DFT results

## La₂NiGa₆ [#225], (111) surface plane, 20.4 Å thick film
HSE06 hybrid DFT results
E_vac − EF: 4.0 eV

## CaHgO2 [C2/m]
revPBE0 results
computed Eg: 4.7 eV

## L12 Fe₃Pt [#221], (311) surface plane, 4.4 Å thick film
GGA-PBEsol results
total magnetic moment per atom: 2.2 μB per atom

## RaN₂ [#15], (010) surface plane, 4.5 Å thick film
r2SCAN meta-GGA results
density of states N(E) averaged over approximately EF ± 0.2 eV: 0.643 states/eV per atom

## Au6Cu [P4/mmm], neutral Au vacancy (10-fold site), 28-atom cell, Cu-rich
AM05 results
remark: doubtful: it includes the strain energy of another functional's geometry
defect formation energy: 1.5 eV

## Ta6Nb5 [C2/m], (100) surface, 5.9 Å film
SevenNet-0 (machine-learned potential) results
E_surf: 2.6 J/m^2

## Ga5AlAs4Sb2 [P3m1], Bi substituting for Sb (next to 4 Ga), 1 in 8
r²SCAN+D3(BJ)-ATM+SOC results
remark: doubtful: it includes the strain energy of another functional's geometry
ΔE_sub: 0.7 eV

## TiVW₄N₆ [#6], Cᵢ⁰ center, 24-atom supercell
r2SCAN meta-GGA results
density of states N(E) averaged over approximately EF ± 0.4 eV: 0.361 states/eV per atom